Computed values

With optB88-vdW//r2SCAN+rVV10, we obtain for the reaction MoOCl4 → MoOCl3* + Cl* at a full inhibitor layer of aniline (bound by aniline → C6H6N* + ½ H2; 2.7 per nm²) on bare W(110) surface (1.48 nm² surface unit cell) (remark: not checked against measurements) a ΔETS (vs. separated reactants) of -0.22 eV, an activation barrier relative to the adsorbed state of 2.81 eV and a reaction energy to the adsorbed products, relative to the separated reactants of -3.14 eV.
With optB88-vdW//r2SCAN+rVV10, we obtain for the reaction O-H* + Hf(MeCp)2Me(OMe) → O-Hf(MeCp)2Me* + MeOH (Hf(MeCp)2Me(OMe) = methoxo(methyl)bis(methylcyclopentadienyl)hafnium) at a full inhibitor layer of ethanol (bound by EtOH + OH* → C2H5O* + H2O; 5.9 per nm²) on amorphous HfO2 with 6.7 OH per nm² (1.19 nm² cell) (remark: not checked against measurements; a surface atom is drawn up, over an unknown barrier; an unconfirmed saddle; one patch of a glass that a learned potential made) a ΔETS (vs. separated reactants) of 1.69 eV, an activation barrier relative to the adsorbed state of 2.83 eV and a ΔETS, inhibited minus uninhibited surface, each at its best site of 2.46 eV.
Calculations on the reaction [C4H9S]* + Ru(chd)(CO)3 → [C4H9S]Ru(chd)(CO)2* + CO (Ru(chd)(CO)3 = tricarbonyl(1,3-cyclohexadiene)ruthenium) at a full inhibitor layer of butanethiol (bound by BuSH → C4H9S* + ½ H2; 6.1 per nm²) on bare Cu(111) surface (1.48 nm² surface unit cell) with r2SCAN+rVV10 (remark: not checked against measurements; from a constrained structure, not a true saddle) yield a ΔETS (vs. separated reactants) of 7.06 eV and an activation barrier relative to the adsorbed state of 7.43 eV.